First-principles data

Compound & Symmetry & Case & Theory & Remark & Result \\
\hline
Fe$_2$AlB$_2$ & P4/mbm, #127 & Pb$_\text{Al}$, 1 in every 6 substituted & r²SCAN & - & density of states within about 0.4 eV of the Fermi energy 0.205 states/eV per atom; spin polarization near the Fermi level 4.47 %; net magnetic moment of the simulation cell (spin only) 18.56 μB; max. atomic spin moment m$_s$ 1.667 μB \\
Nb$_3$Ni$_2$ & I4/mmm, #139 & - & AM05 & - & density of states within about 0.4 eV of the Fermi energy 0.994 states/eV per atom \\
Ti$_2$NbSi$_2$ & P4/mbm, #127 & neutral V$_\text{Nb}$, 30 atoms per supercell & revTPSS & - & density of states within about 0.4 eV of the Fermi energy 0.603 states/eV per atom \\
Ba2SrGa & P4/mmm & - & vdW-DF & - & density of states within about 0.4 eV of the Fermi energy 1.053 states/eV per atom \\
AuBe5-type HfNi$_5$ & - & - & PBEsol & - & density of states within about 0.4 eV of the Fermi energy 1.306 states/eV per atom; spin polarization near the Fermi level -7.84 %; G$_{VRH}$ 101.7 GPa; E$_{Hill}$ 263.4 GPa; elastic tensor component C$_{11}$ 335.7 GPa; elastic tensor component C$_{12}$ 153.8 GPa \\
Hf$_4$NiGe$_4$ & C2/m, #12 & - & HISS & - & density of states within about 0.4 eV of the Fermi energy 0.335 states/eV per atom \\
A15 V$_3$Pt & - & - & rev-vdW-DF2 & - & density of states within about 0.4 eV of the Fermi energy 1.260 states/eV per atom \\
Ru$_3$CoRh$_2$Al$_6$ & Cmmm, #65 & neutral V$_\text{Al}$ (14-fold site), 36 atoms per supercell & HSE06 & - & density of states within about 0.4 eV of the Fermi energy 0.368 states/eV per atom \\
SrCu$_2$O$_3$ & Cmmm, #65 & - & r²SCAN+SOC & - & density of states within about 0.4 eV of the Fermi energy 0.300 states/eV per atom \\
Hf$_2$Se$_3$Te & C2/m, #12 & I$_\text{Te}$, 1 in every 4 substituted & rVV10 & doubtful: it relaxed to a cell whose proportions differ from the given one's by over 8% & density of states within about 0.4 eV of the Fermi energy 0.269 states/eV per atom \\
SnGeSi$_4$ & P$\bar{3}$m1, #164 & neutral Si$_\text{Sn}$, 36 atoms per supercell & vdW-DF3-opt1 & - & density of states within about 0.4 eV of the Fermi energy 0.098 states/eV per atom \\
TaPd$_{14}$Cu & P4/mmm, #123 & neutral Cu$_\text{Pd}$ (site 5 of 5), 32 atoms per supercell & TASK & - & density of states within about 0.4 eV of the Fermi energy 0.835 states/eV per atom \\
YFeRuAsP & C2, #5 & - & HSE06 & - & density of states within about 0.4 eV of the Fermi energy 0.268 states/eV per atom; energy relative to the composition-weighted average of YRu$_2$AsP and YFe$_2$AsP in their I4mm forms 30.41 meV/atom \\
Mg$_4$Rh$_2$AuCu & R$\bar{3}$m, #166 & neutral V$_\text{Rh}$, 32 atoms per supercell & r²SCAN & - & density of states within about 0.4 eV of the Fermi energy 0.380 states/eV per atom \\
Zr$_8$CN$_2$ & C2/m, #12 & - & r²SCAN+D3(BJ) & - & density of states within about 0.4 eV of the Fermi energy 0.598 states/eV per atom \\
MnFeCo$_2$ & P4/mmm, #123 & Ni$_\text{Fe}$, 25% Ni substitution & r²SCAN+rVV10 & - & density of states within about 0.4 eV of the Fermi energy 0.545 states/eV per atom; spin polarization near the Fermi level -14.27 %; net magnetic moment of the simulation cell (spin only) 35.4 μB; max. atomic spin moment m$_s$ 3.247 μB \\
Mg$_6$In$_2$N & P4/mmm, #123 & - & PBEsol & - & density of states within about 0.4 eV of the Fermi energy 0.322 states/eV per atom \\
BaPt2As & Fddd & - & r²SCAN+D3(BJ) & - & density of states within about 0.4 eV of the Fermi energy 0.343 states/eV per atom \\
Cu$_3$AlTe$_4$ & I$\bar{4}$2m, #121 & neutral V$_\text{Al}$, 32 atoms per supercell & r²SCAN & - & density of states within about 0.4 eV of the Fermi energy 0.633 states/eV per atom \\
La2Ir3PdAl4 & P-4m2 & neutral Pd-on-La antisite, 40-atom cell & r²SCAN+SOC & - & density of states within about 0.4 eV of the Fermi energy 0.521 states/eV per atom \\
Nb8Sn & I4/mmm & - & PBEsol & - & density of states within about 0.4 eV of the Fermi energy 1.043 states/eV per atom \\
SnSi4C3Ge2 & P3m1 & As substituting for C (next to 1 Si), 1 in 9 & GFN1-xTB (tight binding) & - & density of states within about 0.4 eV of the Fermi energy 0.211 states/eV per atom \\
Ni3Cu3S8 & R-3m & neutral Ni interstitial, 28-atom cell & HSE06 & - & density of states within about 0.4 eV of the Fermi energy 0.456 states/eV per atom \\
MnWB$_4$ & P2$_1$/m, #11 & - & LDA & - & density of states within about 0.4 eV of the Fermi energy 0.480 states/eV per atom; max. atomic spin moment m$_s$ 0.001 μB \\